LiMgGa2AlTe4 (space group No. 14) by an independent-particle absorption spectrum (r2SCAN+rVV10, shifted to HSE06's gap) → calculated height of the onset of absorption above the band gap 0.40 eV, birefringence at 589 nm 0.104, refractive index at 589 nm 3.08
Zn3Ru8Te19 (space group Pmn21) by r2SCAN → bulk modulus 95 GPa
TlBO2 (space group R-3) by r2SCAN+rVV10 → shear modulus 8 GPa, Young's modulus 21 GPa
SrW6Br6Cl8 (space group R-3), temperature: 300 by HSE06 → lattice thermal conductivity in its best direction at 300 K by the Boltzmann equation in HSE06 0.38 W/(m K), mean lattice thermal conductivity with one isotope of each element at 300 K by the Boltzmann equation in HSE06 0.38 W/(m K), share of the heat-carrying phonons' scattering that is by four-phonon collisions at 300 K by the Boltzmann equation in HSE06 26.4 %, free path beyond which half of the heat is carried at 300 K by the Boltzmann equation in HSE06 12.1 nm, lattice thermal conductivity along a at 300 K by the Boltzmann equation in HSE06 0.38 W/(m K), lattice thermal conductivity along b at 300 K by the Boltzmann equation in HSE06 0.38 W/(m K)
LaMg2Bi2(11-21) surface (space group No. 164) by r2SCAN+rVV10 → work function 3.60 eV
SnGeTe2 (space group No. 160) by HSE06 → calculated band gap 0.61 eV
(OF2)(PF5) (space group No. 1), element: O, hole: whole by r2SCAN, with a whole hole → first inflection of the O K edge with a whole hole 533.9 eV, first peak of the O K edge with a whole hole 534.3 eV, cross-section at the first peak of the O K edge with a whole hole 11.927 Mb, tallest peak of the O K edge with a whole hole 534.3 eV
Al2H3F3 (space group No. 1) by r2SCAN → formation energy -1.93 eV/atom